HSE06 gives ordered Mg₀.₅Zn₁.₅LaGa₂ in C222, no. 21 an average DOS within approximately ±0.4 eV of the Fermi level of 0.270 states/eV per atom.
HISS gives K₂PbO₃ in Cmc2₁, no. 36 a calculated largest Eg near the Fermi energy of 3.377 eV and a calculated electronic gap between occupied and empty levels of 3.377 eV.
PBEsol predicts that an ordered GeS₀.₄Se₀.₄Te₀.₂(010) slab in Cm, no. 8 (5.9 Å film) has a calculated direct band gap of 0.815 eV.
PBEsol gives the (100) surface of Pd3Te2 in Cmcm (7.8 Å film) a vacuum work function of 4.7 eV.